{"formula": "amorphous SiO₂ surface bearing 4.1 OH groups per nm²", "case": "reaction [C4H10O2Si]H* + RuO4 → [C4H10O2Si]ORuO2(OH)* at a full inhibitor layer of butyltrihydroxysilane (bound by Si(nBu)(OH)3 + H* → SiC4H11O2* + H2O; 2.8 per nm²), 1.45 nm² cell", "xc": "r2SCAN+rVV10", "remark": "one patch of a glass that a learned potential made; the slab has a lower form", "q_B(reacting C, TS) from Bader charge analysis [e]": -0.82, "q_B(reacting H, TS) from Bader charge analysis [e]": 0.41}
{"formula": "otherwise H-covered 4H-SiC(112̄0)", "case": "reaction NH2* → NH* + H* (decomposition of an adsorbed fragment; the group's H moves to a surface C atom that is bonded to its site) at two bonded surface atoms (Si-NH2 and bare C), 1.07 nm² cell", "xc": "r2SCAN+rVV10", "net charge of the reacting C atom from Bader analysis of the transition state [e]": -2.31, "net charge of the reacting N atom from Bader analysis of the transition state [e]": -1.32, "net charge of the reacting H atom from Bader analysis of the transition state [e]": 0.26}
{"formula": "Ru(0001) (clean surface)", "case": "reaction Hf(OtBu)4 → C16H35HfO4* + H* (by C-H scission; Hf(OtBu)4 = tetrakis(tert-butoxo)hafnium) at a full inhibitor layer of trimethoxy(propyl)silane (bound by Si(nPr)(OMe)3 → SiC6H15O3* + ½ H2; 1.9 per nm²), 1.57 nm² cell", "xc": "r2SCAN+rVV10", "remark": "an unconfirmed saddle; the inhibitors move aside, over an unknown barrier", "q_B(reacting C, TS) from Bader charge analysis [e]": -0.16, "q_B(reacting H, TS) from Bader charge analysis [e]": -0.06}
{"formula": "W(110) (clean surface)", "case": "reaction Mo(cht)(CO)3 → C10H7MoO3* + H* (by C-H scission; Mo(cht)(CO)3 = tricarbonyl(cycloheptatriene)molybdenum) at a full inhibitor layer of bis(dimethylamino)dimethylsilane (bound by SiMe2(NMe2)2 → SiC4H12N* + C2H6N*; 1.3 per nm²), 1.48 nm² cell", "xc": "r2SCAN+rVV10", "remark": "the inhibitors move aside, over an unknown barrier", "q_B(reacting C, TS) from Bader charge analysis [e]": -0.33, "q_B(reacting H, TS) from Bader charge analysis [e]": -0.15}